GGA-PBEsol run on In3GaAs3P [P4/mmm], -2.4% biaxial strain in the (001) plane finished: density of states within about 0.2 eV of the Fermi energy = 0.508 states/eV per atom, ΔE vs. the undeformed cell = 15.04 meV per atom, half-trace of the in-plane stress tensor (compression negative) = -4.832 GPa